single Ru adatom on Cu-substituted Ta(110) (Cu in 1/4 of the top layer) by r2SCAN+rVV10 (remark: the added element's arrangement is assumed) => nearest Ta neighbor distance at the minimum-energy binding site 2.39 Å, adatom z coordinate at its ground-state site, with the clean surface's topmost atom at z = 0 1.26 Å, Bader charge q in the most favorable site -0.93 e, adatom local spin magnetic moment, magnitude, by Hirshfeld analysis at the energetically most favourable site 0.00 Bohr magnetons